DFT results

crystal	space group	system	method	result
body-centered cubic titanium	-	-	GGA-PBE	D(E) averaged from about 0.2 eV below to about 0.2 eV above E_F 2.156 states/eV per atom; average electron speed at the Fermi level 3.107 10⁵ m/s
Co1 Ni1 Si2	#4	under uniaxial strain of +1% in the [001] direction	DFT-LDA	D(E) averaged from about 0.2 eV below to about 0.2 eV above E_F 0.415 states/eV per atom
Ge1 O1 S4 Ti3	#187	-	LAK	D(E) averaged from about 0.2 eV below to about 0.2 eV above E_F 0.599 states/eV per atom
Pd2Si (palladium silicide)	#194	under 10 GPa	GGA-PBEsol	D(E) averaged from about 0.2 eV below to about 0.2 eV above E_F 0.422 states/eV per atom